First-principles data

We ran HSE06 hybrid DFT on trigonal SnNa2As2 [P-3m1] and found that its computed band-gap energy is 0.00 eV.
We ran PBE0-1/3 on orthorhombic VRb2Cl3F [Immm] (+2.4% [001] uniaxial strain) (remark: not the ground state) and found that its computed band-gap energy is 5.17 eV.
We ran HISS on orthorhombic PtCs2Cl2Br2 [Pmm2] ((001) in-plane biaxial strain of -3%, no out-of-plane cell relaxation) and found that its computed lowest direct bandgap is 4.080 eV, its ΔE vs. the undeformed cell is 6.339 meV per atom and its mean in-plane stress σ∥ (positive = tensile) is -0.916 GPa.
We ran BEEF-vdW on Mn2Ni3Cu [P4/mmm] and found that its computed band-gap energy is 0.00 eV.